Within r²SCAN+rVV10, the band of the O-H stretch of OH bonded to Si (the lower in wavenumber of 2 such; one mode per cell) at the reacting site after the step Y-O-H* + HfCl4 → Y-O-HfCl3* + HCl (earlier: YCp3 binds at O-H and loses Cp as CpH, then H2O replaces the grafted group's Cp with OH, releasing CpH (twice)) on α-cristobalite SiO2(101) slab bearing 4.9 single silanols (≡Si-OH) per square nanometer of surface (1.6 nm² cell) (remark: one OH had gained or lost an atom beforehand, which the equation doesn't show; the product may have lower forms) is found to have a ⟨d⟩ of the stretching bonds of 0.965 Å and a Cartesian harmonic force constant k coupling the two atoms along their bond of 48.7 eV/Å².